Calculated properties

Formula & Symmetry & Functional & Remark & Energy of mixing from HfS2 and HfSe2 in the P-3m1 structure [meV/atom] \\
\hline
monoclinic HfSSe & C2/m & LDA (VWN) & doubtful: it includes the strain energy of another functional's geometry & -0.725 \\